Computed values

formula  symmetry  system  theory  result
titanium tin oxide (TiSn₉O₂₀)  C2/m, monoclinic  (11-1) facet, outermost layer 5 O, subsurface 5 Sn and, on the other side, outermost layer 5 O, subsurface TiSn₄  r2SCAN  mean surface energy 1.39 J/m²; mean tensile surface stress averaged over directions 1.7 N/m
Sc5Rh  C2/m  (20-1) surface, ending in Sc over Sc and Sc and, on the other side, ending in Sc over Sc and Rh  r2SCAN  mean surface energy 1.36 J/m²; mean tensile surface stress averaged over directions 1.2 N/m
Mn-Fe-Al compound MnFeAl₂  Pmmm, orthorhombic  (001) facet, outermost layer Al, subsurface Fe and, on the other side, outermost layer Mn, subsurface Al  r2SCAN  mean surface energy 1.96 J/m²; mean tensile surface stress averaged over directions 2.0 N/m
calcium indium nitride (Ca₄In₂N)  I4₁/amd, tetragonal  (001) facet, outermost layer Ca, subsurface In and, on the other side, outermost layer Ca₂N, subsurface Ca  r2SCAN  mean surface energy 0.85 J/m²; mean tensile surface stress averaged over directions 1.0 N/m
4Hc-TaSe2  P63mc  (0001) surface, ending in Se over Ta  r²SCAN+rVV10  mean surface energy 0.19 J/m²; cleavage energy 24.0 meV/Å²; mean tensile surface stress averaged over directions -0.1 N/m
Sc5NiPd4  P4/mmm  (100) surface, ending in NiPd4 over 5 Sc and, on the other side, ending in 5 Sc over NiPd4  r2SCAN  mean surface energy 1.75 J/m²; mean tensile surface stress averaged over directions 1.1 N/m
titanium niobium gallium carbide (TiNbGaC)  P-6m2, hexagonal  (10-11) facet, outermost layer Nb, subsurface C and, on the other side, outermost layer Ga, subsurface Ti and C  r2SCAN  mean surface energy 2.31 J/m²; mean tensile surface stress averaged over directions 1.8 N/m
strontium palladium antimonide (SrPd₂Sb₂)  P4/nmm, tetragonal  (001) facet, outermost layer a half layer of Sr, subsurface Sb and, on the other side, outermost layer a half layer of Sr, subsurface Pd  r2SCAN  mean surface energy 1.02 J/m²; mean tensile surface stress averaged over directions -0.7 N/m
Sr₂Bi₂Ti₂OF₂(101) surface  I4/mmm, tetragonal  outermost layer Sr, subsurface F, Bi, Ti, Bi, F, Sr and TiO and, on the other side, outermost layer TiO, subsurface Sr  r2SCAN  mean surface energy 0.83 J/m²; mean tensile surface stress averaged over directions 0.8 N/m
strontium iron nitride (Sr₈Fe₃N₈)  C2/m, monoclinic  (001) facet, outermost layer Fe, subsurface Sr and, on the other side, outermost layer Sr, subsurface N and N  r2SCAN  mean surface energy 0.98 J/m²; mean tensile surface stress averaged over directions 0.9 N/m
Zr₅Sb₃P(0001) surface  P6₃/mcm, hexagonal  outermost layer ZrP (out of Zr₂P), subsurface Zr₃Sb₃ and, on the other side, outermost layer Zr (out of Zr₂P), subsurface Zr₃Sb₃  r2SCAN  mean surface energy 1.26 J/m²; mean tensile surface stress averaged over directions 1.2 N/m
titanium niobium aluminum carbide (Ti₃NbAl₂C₂)  P3m1, trigonal  (10-11) facet, outermost layer a half layer of C, subsurface Al, Ti and Ti and, on the other side, outermost layer a half layer of C, subsurface Al, Ti and Nb  r2SCAN  mean surface energy 2.38 J/m²; mean tensile surface stress averaged over directions 1.2 N/m